DFT results

At the r2SCAN+rVV10 level, H2O adsorbed on a full inhibitor layer of butyl(dimethylamino)dimethylsilane (bound by SiMe2(nBu)(NMe2) + H* → SiC6H15* + C2H7N; 2.5 per nm²) on amorphous HfO2 with 6.7 OH/nm² (1.19 nm² cell) (remark: one patch of a glass that a learned potential made) shows a shortest distance from the molecule's O to the surface's Hf of 2.18 Å, a shortest distance from the molecule's H to the surface's O of 1.46 Å, an elongation of the molecule's most stretched O-H bond on adsorption of 8 % and a net Bader charge of the adsorbed molecule of 0.00 e.